Computed values

| Formula | Space group | System | Functional | Remark | Result |
|---|---|---|---|---|---|
| beta-Ga2O3 | C2/m | Te-on-O substitution (Te_O), 3-coordinate O site, mean O–Ga bond length 1.91 Å, spin-only moments 0 μB (charge +6) and 1 μB (charge +5), charge +6 in a higher-lying local minimum | HISS | it has rearranged away from the named sites; the same atoms are lower as another defect; one charge is never the lowest (negative U); an unsure charge correction; such values missed their lab check | classical (Franck-Condon) emission energy for radiative electron capture at charge +6 1.30 eV; vertical absorption energy for exciting an electron from the defect at charge +5 to the conduction band 5.31 eV |
| HfO2:La (Pca2₁, 12.5% cation-site substitution, 3.12% of O sites vacant for charge balance) | - | fully relaxed Hf28La4O62 supercell, one special quasi-random structure | DFT (PBEsol) | not checked against measurements | a-axis lattice parameter 5.261 Å; lattice constant b 5.091 Å; lattice parameter c 5.142 Å |
| dissociation of adsorbed CH3CHCHC into adsorbed CH2CHCHC and H on Rh(211) | - | - | r²SCAN+rVV10//rev-vdW-DF2 | the same calculation in rev-vdW-DF2 missed its lab check; the slab's lower magnetic state isn't used | activation barrier relative to the adsorbed reactant 0.24 eV |
| Sc2O3 glass | - | one H2O molecule, lowest-energy solute site in one amorphous cell, centred 1.94 Å from the nearest atom of the solute-free host, minimum solute–host separation r(H–O) = 1.26 Å | PBE0-D3(BJ) on r²SCAN+rVV10 geometries | not checked against measurements; a learned potential made the glass; bonds of the glass change; for the intact gas, which may also react with the glass | energy of solution from the gas phase (negative if energetically favourable) 0.47 eV |
| bulk cubic (Fm-3m) HfO2 | - | - | one-shot HSE06 on r²SCAN+rVV10 orbitals and geometries | not checked against measurements | E_rel (reference: bulk monoclinic P21/c) 238.1 meV per cation |
| substitutional N at the O site in amorphous InGaZnO4 | - | site: O, original bonds: O–Ga 1.89 Å, O–Ga 1.89 Å, O–In 2.20 Å | DFT (r2SCAN) | a learned potential made the glass; not checked against measurements, and a related check on crystals missed; a single hole may be bound too weakly; one site in one model | effective correlation energy U_eff 0.20 eV |
| amorphous Si2N2O with 1.7 NH2, 3.4 OH and 3.4 NH per nm² | - | etch step (*NH)2(*O)SiF + HF(g) + HF(g) → (*NH)(*O)SiF2 + *NH2 + HF(g) (HF breaking the Si-N back bond, with a second HF as the proton's relay), at the Si that starts bonded to F at 1.59, O at 1.64, N at 1.69 and N at 1.71 Å, whose 1.71 Å bond breaks, 1.18 nm² cell | HSE06-D3(BJ)//r²SCAN+rVV10 | one patch of a glass that a learned potential made; one site of one small amorphous model; the saddle covers only a later part of the step; the saddle covers only part of the step; the surface is metastable, as it has a lower form | calculated HOMO–LUMO gap of the thin slab at the transition state, including surface states 5.22 eV |
| aqueous Ga-O scission with Cl⁻ as the etching species (Ga(OH)2(H2O)-OGa(OH)2(H2O) cluster for Ga2O3) | - | 3 extra explicit H2O, [etchant] = 1 M, incoming ligand coordinates to the metal first | PBE0-D3(BJ)/SMD//B3LYP-D4 | this method missed its lab check; includes the metal's uptake of water; the metal may hold too few waters; forms with a further bridge, which can be much lower, were left out | Gibbs free energy of the reactant complex relative to the separated reactants at 25 °C -13.8 kJ mol⁻¹; first transition-state free energy with respect to infinitely separated reactants (gallium–chlorine bond formation and hydrogen transfer, 25 °C) -0.4 kJ mol⁻¹; Gibbs free energy change from the separated reactants to the bond-intact intermediate bearing a new non-water ligand on the metal center at 25 °C -16.9 kJ mol⁻¹; G(TS2) − G(separated reactants) for the Ga–O bond-breaking step at 25 °C 11.3 kJ mol⁻¹; Gibbs free energy change from the separated reactants to the product complex at 25 °C -3.8 kJ mol⁻¹ |